N vacancy with 2 F atoms added near the interface between SiO₂ and the polar faces of GaN, 1.3 Å into the GaN from interface 1, the Ga face, (0001), of GaN against SiO2 by TASK (remark: one site in one model; the same calculation in HSE06 missed its lab check) => Et − Ev (+1/-1), GaN 2.26 eV
C replacing N near the interface between an Al₂O₃ overlayer and GaN(0001), 4.1 Å into the GaN from interface 1, the Ga face, (0001), of GaN against Al2O3 by TASK (remark: one site in one model; the same calculation in HSE06 missed its lab check) => Et − Ev (0/-1), GaN 0.36 eV